Simulation summary

Crystal & Symmetry & System & measured & Functional & Result \\
\hline
BaMoO4 (barium molybdate) & I4_1/amd & - & - & DFT-r2SCAN & shear elastic modulus 13 GPa; E-modulus 37 GPa \\
Mn3GeAs4 & I-42m & - & - & DFT-r2SCAN & E_form -0.17 eV atom⁻¹ \\
NiAlBO4 & Pnma & - & - & r²SCAN+U & calculated E_g (direct) 4.31 eV \\
MgMnPd & P4/nmm & - & - & DFT-r2SCAN & bulk modulus B 78 GPa \\
RuRh3Be16Al4 & P-43m & - & - & DFT-r2SCAN & E_form -0.55 eV atom⁻¹ \\
Ca2LaGa3O8 & Pmc2_1 & wavelength: 193, thickness: 2000, diameter: 80, bias: 5, gap: HSE06, bands: semilocal & - & HSE06, with r²SCAN's spin-orbit correction & calculated energy gap of the photodiode's absorbing layer 4.54 eV \\
Be2SiO4 (beryllium silicate) & I-42m & - & Be2SiO4 (phenacite, R-3): bulk modulus = 212.8 GPa (single crystal, 298 K, adiabatic) & DFT-r2SCAN & bulk modulus B 156 GPa \\
Hf2CoCuSn2 & P-42c & - & - & DFT-HSE06 & calculated E_g (direct) 0.44 eV \\
CuCdAl3Sb2Te3 & Imm2 & - & - & DFT-HSE06 & calculated E_g (direct) 0.97 eV \\
Mg4HfN4 & R-3m & - & - & DFT-r2SCAN & E_form -1.14 eV atom⁻¹ \\
MgSb2Se2S2 & Pnma & (103)-oriented surface & - & DFT-r2SCAN & surface energy γ 0.26 J m-2 \\
ZrRhIn & P-62m & - & - & DFT-r2SCAN & E_form -0.72 eV atom⁻¹ \\
Cu4B4TeSe7 & P1 & - & - & DFT-HSE06 & E_form -0.19 eV atom⁻¹ \\
HfTaSi & Fmmm & - & - & DFT-r2SCAN & density 12.58 g cm⁻³; signed distance to the hull of all other phases (positive above) 46 meV per atom; cohesion energy 7.03 eV atom⁻¹; total density of states (TDOS) at E_F 0.50 per eV per atom \\
Cs4Mg3Hg3Te8 & C2 & - & - & r²SCAN+rVV10 & E_form -0.93 eV atom⁻¹ \\
Cs2ZnHfTe4 & C2/c & - & - & DFT-HSE06 & calculated band gap E_g 2.09 eV \\
NbSbO5 & Cc & - & - & DFT-HSE06 & calculated E_g (direct) 4.15 eV; calculated electronic band gap E_g with SOC included 4.16 eV; density 5.95 g cm⁻³; signed distance to the hull of all other phases (positive above) 10 meV per atom \\
Cd4SiAs4 & P21 & - & - & DFT-HSE06 & calculated E_g (direct) 0.46 eV \\
CsTlTi4V6O24 & P2_1 & - & - & r²SCAN+U & E_form -2.64 eV atom⁻¹ \\
Sc2NbC2Se & P-3m1 & - & - & DFT-r2SCAN & E_form -1.12 eV atom⁻¹ \\
Cs6K4Pd3Pt2C10 & C2/m & - & - & DFT-HSE06 & calculated band gap E_g 2.05 eV \\
Mn2TiGe & Fm-3m & - & - & DFT-r2SCAN & shear elastic modulus 52 GPa; E-modulus 133 GPa \\
Ag2ZnSnTe4 & I-4 & temperature: 300 & - & DFT-r2SCAN & maximum directional lattice thermal conductivity at 300 K from the Boltzmann transport equation with r2SCAN 1.76 W/m·K; mean κ_lat at 300 K with no phonon–isotope scattering (r2SCAN phonon BTE) 1.69 W/m·K; four-phonon contribution to the total scattering rate of heat-carrying phonons at 300 K (BTE, r2SCAN) 25.9 %; phonon MFP at 50% of cumulative κ_L at 300 K from the Boltzmann transport equation with r2SCAN 110.6 nm; lattice contribution to the thermal conductivity along a at 300 K (Boltzmann transport, r2SCAN functional) 1.65 W/m·K; lattice contribution to the thermal conductivity along b at 300 K (Boltzmann transport, r2SCAN meta-GGA) 1.65 W/m·K \\
zinc-blende magnesium selenide & - & temperature: 300 & - & Boltzmann equation in r²SCAN & average lattice thermal conductivity at 300 K (r2SCAN) 26.8 W/m·K; smallest eigenvalue of the κ_L tensor at 300 K (r2SCAN-BTE) 26.83 W/m·K; κ_ph anisotropy ratio (max/min, 300 K, r2SCAN-BTE) 1.00; mean relative spectral width of the phonon modes at 300 K from Boltzmann transport theory at the r²SCAN level 0.74 %; proportion of κ_L due to wave-like phonon tunnelling at 300 K (Boltzmann equation, r2SCAN) 0.65 % \\
ThAu2Sn & P6_3/mmc & - & - & DFT-r2SCAN & E_form -0.71 eV atom⁻¹ \\
AlAsO4 (aluminum arsenate) & Cmmm & temperature: 300 & - & DFT-r2SCAN & maximum directional lattice thermal conductivity at 300 K from the Boltzmann transport equation with r2SCAN 68.95 W/m·K; mean κ_lat at 300 K with no phonon–isotope scattering (r2SCAN phonon BTE) 48.98 W/m·K; four-phonon contribution to the total scattering rate of heat-carrying phonons at 300 K (BTE, r2SCAN) 3.4 %; phonon MFP at 50% of cumulative κ_L at 300 K from the Boltzmann transport equation with r2SCAN 67.5 nm; lattice contribution to the thermal conductivity along a at 300 K (Boltzmann transport, r2SCAN functional) 25.65 W/m·K; lattice contribution to the thermal conductivity along b at 300 K (Boltzmann transport, r2SCAN meta-GGA) 52.06 W/m·K \\
1T-germanium disulfide & P-3m1 & - & GeS2 (amorphous): optical gap = 3.15 eV & DFT-HSE06 & calculated band gap E_g 1.36 eV \\
wurtzite beryllium telluride & - & temperature: 300 & - & Boltzmann equation in r²SCAN & average lattice thermal conductivity at 300 K (r2SCAN) 60.3 W/m·K; smallest eigenvalue of the κ_L tensor at 300 K (r2SCAN-BTE) 58.18 W/m·K; κ_ph anisotropy ratio (max/min, 300 K, r2SCAN-BTE) 1.06; mean relative spectral width of the phonon modes at 300 K from Boltzmann transport theory at the r²SCAN level 0.25 %; proportion of κ_L due to wave-like phonon tunnelling at 300 K (Boltzmann equation, r2SCAN) 0.04 % \\
Ca3N & P-3m1 & - & - & phonons alone in r²SCAN, at 300 K & electron MFP at 300 K from r²SCAN 37.8 nm \\
AlSi7C7N & R3m & carriers: electrons & - & a thermal average over PBEsol's bands (fitted to HSE06's) & HSE06 conductivity effective mass of electrons 0.308 m0 \\
niobium gallium carbide MAX phase & P6_3/mmc & (10-10)-oriented surface & - & DFT-r2SCAN & vacuum work function 4.07 eV \\
CoCrO3 & R-3 & temperature: 300 & - & DFT-r2SCAN & four-phonon contribution to the total scattering rate of heat-carrying phonons at 300 K (BTE, r2SCAN) 1.0 %; phonon MFP at 50% of cumulative κ_L at 300 K from the Boltzmann transport equation with r2SCAN 118.6 nm \\